Task: estimate the HSE result for substitutional N on the O site complexed with substitutional B on the Si site in zircon-type HfSiO<sub>4</sub> (charge -1, spin 1/2, about Cs symmetry).
Answer: total spin-up minus spin-down population of the B atoms 0.00 electrons, total spin-up minus spin-down population of the Hf atoms 0.00 electrons, total spin-up minus spin-down population of the N atoms 0.87 electrons, total spin-up minus spin-down population of the O atoms 0.13 electrons and total spin-up minus spin-down population of the Si atoms 0.00 electrons

Task: estimate the r²SCAN on HSE06 geometries result for substitutional Fe on the B site in cubic BN (charge -1, spin 2, about D2d symmetry).
Answer: total spin-up minus spin-down population of the B atoms 0.18 electrons, total spin-up minus spin-down population of the Fe atoms 3.21 electrons and total spin-up minus spin-down population of the N atoms 0.61 electrons

Q: What does PBEsol on HSE06 geometries give for a substitutional Ge atom complexed with a substitutional B atom in C (Fd-3m) (charge 0, spin 1/2, about C3v symmetry)?
A: The total spin-up minus spin-down population of the B atoms is 0.24 electrons, the total spin-up minus spin-down population of the C atoms is 0.60 electrons and the total spin-up minus spin-down population of the Ge atoms is 0.16 electrons.

Task: estimate the PBEsol on HSE06 geometries result for B on C's site next to Be on Si's site in 4H-SiC (P63mc) (4H polytype, charge -2, spin 1/2, on the hexagonal site of Si and the quasi-cubic site of C, about Cs symmetry).
Answer: total spin-up minus spin-down population of the B atoms 0.44 electrons, total spin-up minus spin-down population of the Be atoms 0.15 electrons, total spin-up minus spin-down population of the C atoms 0.28 electrons and total spin-up minus spin-down population of the Si atoms 0.13 electrons